First-principles data

formula & space group & functional & remark & result \\
\hline
Cu2BeGeS4 & I-42m & DFT (r2SCAN) & signs depend on the cell's orientation & piezoelectric strain coefficient (d14) -1.3 pC/N; piezoelectric strain coefficient (d36) -0.9 pC/N \\
Cu$_3$Y$_3$Sb$_4$ & No. 220 & r²SCAN+SOC & The undoped crystal's own electrons and holes change the coefficient by 10 μV/K or more up to 10¹⁹ per cm³ at 600 K and up to 10²⁰ at 900 K, and the second set's often at heavier doping and lower temperature too. Those values, of which some even have their sign reversed, hang on the gap, and on giving electrons and holes the same relaxation time. r2SCAN usually makes a gap too narrow. HSE06 gives these bands a gap of 0.51 eV & undoped Seebeck coefficient with scattering by density of states (300 K) -573 μV/K; undoped Seebeck coefficient with scattering by density of states (600 K) -302 μV/K; undoped Seebeck coefficient with scattering by density of states (900 K) -205 μV/K \\